We ran r²SCAN on Co substituting for Cu in La3Cu4Al4 in I-42m (1 in 12) and found that its lattice constant a is 7.684 Å, its lattice constant c is 7.689 Å, its mean distance from the doped site to its 4 nearest neighbours is 2.478 Å and its change in volume per atom is -0.440 %. When LiSn3BiTe5 in R3m is calculated with HSE, the lattice constant a is 4.436 Å, the lattice constant c is 55.40 Å, the density is 6.386 g/cm³, the mean distance to the nearest neighbour is 3.067 Å and the shortest distance between two atoms is 3.038 Å. When a niobium-on-tin substitution in Cu2CdSnSe3Te in P1 (1 in 5) is calculated with r²SCAN, the lattice constant a is 5.950 Å, the lattice constant b is 5.951 Å, the lattice constant c is 7.154 Å, the mean distance from the doped site to its 4 nearest neighbours is 2.534 Å and the change in volume per atom is -0.636 %. When a gallium-on-zinc substitution in zincblende zinc telluride (3.7% Ga) is calculated with r²SCAN, the lattice constant a is 6.130 Å, the mean distance from the doped site to its 4 nearest neighbours is 2.749 Å and the change in volume per atom is 0.826 %.